* Al (Fm-3m), randomly placed interstitial B atoms, 12.0 per 100 lattice sites: DFT (PBEsol) crystal density 2.70 g cm⁻³, volume change relative to the perfect crystal with the same number of lattice sites (uncertainty at least 0.5 percentage points) 7.4 %
* Al at the Σ3 (111) symmetric tilt boundary about [1-10] in bcc Mo, substituting for Mo, 5.82 solute atoms per nm²: PBEsol + Landauer transport (remark: the same calculation in r2SCAN missed its lab check on pure metals' clean boundaries; may not be converged) excess specific resistance relative to the clean boundary 0.573 fΩ m², resistance-area product 1.34 fΩ m², 1 − T̄ (T̄ = mean electron transmission probability) 62.7 %, Landauer G/A 0.4662 ×10¹⁵ S/m²